DFT results

| Formula | System | Method | Remark | Result |
|---|---|---|---|---|
| a-InGaZnO4 at a low density of 5.24 g/cm³ | In atom (bonded to 4 O at 2.04 to 2.12 Å), no defects, quench #1 | DFT (r2SCAN) | such values missed their lab check, which had only other elements; a learned potential made the glass | ¹¹⁵In quadrupolar coupling constant C_Q -225 MHz; ηQ 0.24 |
| In-Ga-O in the amorphous phase (In:Ga at. ratio 1:2) | In atom (bonded to 5 O at 2.05 to 2.28 Å), no defects, quench #1 | LAK on r2SCAN geometries | such values missed their lab check, which had only other elements; a learned potential made the glass | ¹¹⁵In quadrupolar coupling constant C_Q -203 MHz |
| amorphous indium gallium zinc oxide with an atomic ratio of In:Ga:Zn = 3:1:1 | In atom (bonded to 6 O; 3.96 Å from the defect) at interstitial H (charge -1; as H on metal; nearest metals Zn at 1.7 Å, In at 1.9 Å, Zn at 2.5 Å, Ga at 3.0 Å and In at 3.1 Å) | HSE06 on r2SCAN geometries | such values missed their lab check, which had only other elements; a learned potential made the glass; usually not the lowest form at this charge | ¹¹⁵In quadrupolar coupling constant C_Q -189 MHz |
| In-Ga-O in the amorphous phase (In:Ga at. ratio 3:1) | In atom (bonded to 5 O; 2.63 Å from the defect) at an O vacancy holding one H (charge -1; as H on metal; the missing O was bonded to 3 In and 1 Ga; nearest metals Ga at 1.3 Å, In at 1.7 Å, In at 2.6 Å, In at 2.6 Å and In at 3.7 Å) | LAK on r2SCAN geometries | such values missed their lab check, which had only other elements; a learned potential made the glass; metals trap two of the electrons, and in HSE06 such forms are almost never as stable as charge +1 | ¹¹⁵In quadrupolar coupling constant C_Q -191 MHz |
| amorphous indium gallium zinc oxide with an atomic ratio of In:Ga:Zn = 5:1:6 | In atom (bonded to 4 O at 1.99 to 2.09 Å), no defects, quench #3 | DFT (r2SCAN) | such values missed their lab check, which had only other elements; a learned potential made the glass | ¹¹⁵In quadrupolar coupling constant C_Q 327 MHz; ηQ 0.56 |
| amorphous indium gallium zinc oxide with an atomic ratio of In:Ga:Zn = 2:1:1 | In atom (neighbours O at 2.16, 2.16, 2.22 and 2.34 Å; H at 1.74 Å; nearest metal In at 3.15 Å; 1.74 Å from the defect) at an O vacancy holding one H (charge +1; as H on metal; the missing O was bonded to 1 In and 2 Ga; nearest metals In at 1.9 Å, Ga at 2.4 Å, Ga at 2.7 Å, Zn at 3.2 Å and Zn at 3.3 Å) | DFT (r2SCAN) | such values missed their lab check, which had only other elements; a learned potential made the glass | ¹¹⁵In quadrupolar coupling constant C_Q -406 MHz; ηQ 0.57 |
| amorphous In-Ga-Zn oxide (In:Ga:Zn = 10:1:1) | In atom (bonded to 5 O; 3.88 Å from the defect) at an O vacancy holding two H (charge +2; as one H on metal and a hydroxyl; the missing O was bonded to 3 In; nearest metals In at 1.8 Å, In at 2.3 Å, In at 2.3 Å, In at 3.2 Å and In at 3.6 Å) | HSE06 on r2SCAN geometries | such values missed their lab check, which had only other elements; a learned potential made the glass | ¹¹⁵In quadrupolar coupling constant C_Q 181 MHz |
| In-Zn-O in the amorphous phase (In:Zn at. ratio 1:3) | In atom (bonded to 6 O at 2.12 to 2.30 Å) (the lower in coupling of 2 such), no defects, quench #3 | LAK on r2SCAN geometries | such values missed their lab check, which had only other elements; a learned potential made the glass | ¹¹⁵In quadrupolar coupling constant C_Q -72 MHz |
| In-Zn-O in the amorphous phase (In:Zn at. ratio 1:5) | In atom (bonded to 5 O; 2.62 Å from the defect) at an O vacancy holding two H (charge +2; as one H on metal and a hydroxyl; the missing O was bonded to 1 In and 3 Zn; nearest metals Zn at 1.9 Å, Zn at 2.2 Å, In at 2.3 Å, Zn at 2.8 Å and Zn at 3.1 Å) | HSE06 on r2SCAN geometries | such values missed their lab check, which had only other elements; a learned potential made the glass | ¹¹⁵In quadrupolar coupling constant C_Q 210 MHz |
| In-Zn-O in the amorphous phase (In:Zn at. ratio 5:1) | In atom (bonded to 6 O; 3.99 Å from the defect) at an O vacancy (charge 0; the missing O was bonded to 4 In; nearest metals In at 2.0 Å, In at 2.1 Å, In at 2.3 Å, In at 2.4 Å and In at 3.5 Å) | DFT (r2SCAN) | such values missed their lab check, which had only other elements; a learned potential made the glass; it may ionize in a larger cell | ¹¹⁵In quadrupolar coupling constant C_Q -141 MHz; ηQ 0.76 |
| In-Ga-O in the amorphous phase (In:Ga at. ratio 2:1) | In atom (with a share of the trapped electrons; neighbours O at 2.19, 2.25, 2.27, 2.31 and 2.34 Å; nearest metal In at 2.97 Å; 4.12 Å from the defect) at interstitial H (charge -1; as a hydroxyl; nearest metals In at 2.4 Å, In at 2.6 Å, In at 2.7 Å, In at 2.8 Å and Ga at 3.1 Å) | HSE06 on r2SCAN geometries | such values missed their lab check, which had only other elements; a learned potential made the glass; metals trap two of the electrons, and in HSE06 such forms are almost never as stable as charge +1; the sign means little, as η is near 1 | ¹¹⁵In quadrupolar coupling constant C_Q 164 MHz; ηQ 0.84 |
| amorphous indium gallium zinc oxide with an atomic ratio of In:Ga:Zn = 4:2:3 | In atom (bonded to 5 O at 1.99 to 2.31 Å), no defects, quench #5 | DFT (r2SCAN) | such values missed their lab check, which had only other elements; a learned potential made the glass | ¹¹⁵In quadrupolar coupling constant C_Q -224 MHz; ηQ 0.56 |
| amorphous indium gallium zinc oxide with an atomic ratio of In:Ga:Zn = 3:1:2 | In atom (bonded to 5 O at 2.05 to 2.34 Å), no defects, quench #5 | LAK on r2SCAN geometries | such values missed their lab check, which had only other elements; a learned potential made the glass | ¹¹⁵In quadrupolar coupling constant C_Q -138 MHz |
| amorphous indium gallium zinc oxide with an atomic ratio of In:Ga:Zn = 1:4:1 | In atom (bonded to 5 O; to 6 O without the defect; 2.61 Å from the defect) at an O vacancy (charge +2; the missing O was bonded to 2 In and 1 Ga; nearest metals Ga at 2.2 Å, In at 2.5 Å, In at 2.6 Å, Ga at 3.1 Å and In at 3.4 Å) | HSE06 on r2SCAN geometries | such values missed their lab check, which had only other elements; a learned potential made the glass | ¹¹⁵In quadrupolar coupling constant C_Q -91 MHz |
| amorphous indium gallium zinc oxide with an atomic ratio of In:Ga:Zn = 2:3:1 | In atom (bonded to 6 O at 2.09 to 2.37 Å), no defects, quench #1 | DFT (r2SCAN) | such values missed their lab check, which had only other elements; a learned potential made the glass | ¹¹⁵In quadrupolar coupling constant C_Q 204 MHz; ηQ 0.12 |
| a-In2O3 | In atom (bonded to 6 O; 2.44 Å from the defect) at interstitial H (charge +1; as a hydroxyl; nearest metals In at 2.4 Å, In at 2.4 Å, In at 2.8 Å, In at 2.9 Å and In at 3.3 Å) | LAK on r2SCAN geometries | such values missed their lab check, which had only other elements; a learned potential made the glass | ¹¹⁵In quadrupolar coupling constant C_Q -98 MHz |
| amorphous indium gallium zinc oxide with an atomic ratio of In:Ga:Zn = 4:1:1 | In atom (bonded to 5 O; 2.47 Å from the defect) at interstitial H (charge +1; as a hydroxyl; nearest metals Zn at 2.4 Å, In at 2.5 Å, In at 2.6 Å, In at 2.7 Å and In at 2.7 Å) | HSE06 on r2SCAN geometries | such values missed their lab check, which had only other elements; a learned potential made the glass | ¹¹⁵In quadrupolar coupling constant C_Q 245 MHz |
| amorphous indium gallium zinc oxide with an atomic ratio of In:Ga:Zn = 2:1:2 | In atom (bonded to 5 O; to 6 O without the defect; 2.47 Å from the defect) at an O vacancy holding one H (charge -1; as H on metal; the missing O was bonded to 3 In and 1 Ga; nearest metals Ga at 1.6 Å, In at 2.2 Å, In at 2.4 Å, In at 2.5 Å and Ga at 3.4 Å) | LAK on r2SCAN geometries | such values missed their lab check, which had only other elements; a learned potential made the glass; it may ionize in a larger cell; metals trap two of the electrons, and in HSE06 such forms are almost never as stable as charge +1; includes a lasting rearrangement of the glass; the sign means little, as η is near 1 | ¹¹⁵In quadrupolar coupling constant C_Q 167 MHz |
| In-Zn-O in the amorphous phase (In:Zn at. ratio 1:1) | In atom (with a share of the trapped electrons; neighbours O at 2.22, 2.33 and 2.38 Å; nearest metal Zn at 3.20 Å; 1.74 Å from the defect) at an O vacancy (charge 0; the missing O was bonded to 2 In and 1 Zn; nearest metals In at 1.7 Å, Zn at 2.0 Å, In at 2.2 Å, In at 3.1 Å and Zn at 3.8 Å) | LAK on r2SCAN geometries | such values missed their lab check, which had only other elements; a learned potential made the glass | ¹¹⁵In quadrupolar coupling constant C_Q -257 MHz; ηQ 0.58 |
| amorphous In-Ga oxide (In:Ga = 1:1) | In atom (bonded to 6 O at 2.10 to 2.28 Å), defect-free, quenched sample 1 | r2SCAN with semicore states | such values missed their lab check, which had only other elements; a learned potential made the glass | ¹¹⁵In quadrupolar coupling constant C_Q 112 MHz |
| amorphous In-Ga-Zn oxide (In:Ga:Zn = 1:1:2) | In atom (bonded to 5 O; to 6 O without the defect; 3.92 Å from the defect) at interstitial H (charge -1; as H on metal; nearest metals Ga at 1.6 Å, Zn at 2.1 Å, Zn at 3.0 Å, In at 3.2 Å and Zn at 3.3 Å) | HSE06 on r2SCAN geometries | such values missed their lab check, which had only other elements; a learned potential made the glass; usually not the lowest form at this charge; includes a lasting rearrangement of the glass | ¹¹⁵In quadrupolar coupling constant C_Q 328 MHz |
| amorphous indium gallium zinc oxide with an atomic ratio of In:Ga:Zn = 2:2:1 | In atom (bonded to 5 O; 3.23 Å from the defect) at interstitial H (charge -1; as a hydroxyl; nearest metals In at 2.6 Å, In at 2.6 Å, In at 2.8 Å, Zn at 3.1 Å and In at 3.2 Å) | DFT (r2SCAN) | such values missed their lab check, which had only other elements; a learned potential made the glass; metals trap two of the electrons, and in HSE06 such forms are almost never as stable as charge +1; includes a lasting rearrangement of the glass | ¹¹⁵In quadrupolar coupling constant C_Q -209 MHz; ηQ 0.38 |
| amorphous indium gallium zinc oxide with an atomic ratio of In:Ga:Zn = 5:1:3 | In atom (bonded to 5 O; to 6 O without the defect; 2.52 Å from the defect) at an O vacancy (charge 0; the missing O was bonded to 3 In; nearest metals In at 2.0 Å, Zn at 2.2 Å, In at 2.4 Å, In at 2.5 Å and In at 2.9 Å) | HSE06 on r2SCAN geometries | such values missed their lab check, which had only other elements; a learned potential made the glass; the structure isn't a minimum in HSE06; it may ionize in a larger cell | ¹¹⁵In quadrupolar coupling constant C_Q 168 MHz |
| amorphous In-Zn oxide (In:Zn = 2:1) | In atom (bonded to 5 O; 3.90 Å from the defect) at an O vacancy holding one H (charge +1; as H on metal; the missing O was bonded to 4 In; nearest metals In at 2.1 Å, In at 2.2 Å, In at 2.6 Å, In at 3.0 Å and In at 3.5 Å) | LAK on r2SCAN geometries | such values missed their lab check, which had only other elements; a learned potential made the glass | ¹¹⁵In quadrupolar coupling constant C_Q -112 MHz |